DFT results

compound & space group & case & functional & remark & result \\
\hline
bare Co(0001) slab & - & reaction CoCp2 → C10H9Co* + H* (by C-H scission; CoCp2 = bis(cyclopentadienyl)cobalt) at a full inhibitor layer of (dimethylamino)trimethylsilane (bound by SiMe3(NMe2) → SiC5H14N* + ½ H2; 2.0 per nm²), in-plane cell area 1.47 nm² & r2SCAN+rVV10 & not checked against measurements; the inhibitors move aside, over an unknown barrier & transition-state energy (relative to the separated reactants) -0.06 eV; activation barrier (from the adsorbed state) 0.66 eV; shift of the transition-state energy by the inhibitor (inhibited less uninhibited surface, each at its best site) 0.94 eV \\
unimolecular gas-phase decomposition of Mo(CO)4(NH3) to Mo(CO)3(NH3) + CO & - & - & r2SCAN-D4//ωB97X-D3(BJ) & not checked against measurements & bond dissociation energy at 0 K 1.73 eV \\
Au & #225 & isolated [111] wire in vacuum, 0.47 nm in diameter,, 7 atoms/cell & PBEsol on rescaled r2SCAN geometries & not checked against measurements & excess energy over the bulk crystal (0 K) 1.362 eV/atom; excess energy per nominal surface area (0 K) 1.49 J/m² \\
gas-phase dissociative electron attachment e⁻ + FeCpEt(CO) → FeEt(CO) + Cp⁻ & - & - & PBE0-D3(BJ)//ωB97X-D3(BJ) & not checked against measurements; a ground state's spin is unsure & thermochemical threshold energy at 0 K 1.15 eV \\